First-principles data

KNbO3 (Amm2, orthorhombic), neutral interstitial Li atom, 30-atom supercell, referenced to the pure elements
functional: DFT (PBE)
E_form: -0.3 eV

W2MoGe2Si4 (Cm, monoclinic), neutral Mo-on-Ge antisite defect (next to 3 Ge, 3 Mo, 2 Si and 2 W), 27-atom supercell, referenced to the pure elements
functional: r2SCAN+SOC
remark: doubtful: it includes the strain energy of another functional's geometry
E_form: 2.5 eV